We ran DFT (r2SCAN) on Al3PAs2 in Imm2 and found that its hole mass (harmonic mean over directions) is 0.301 m_e.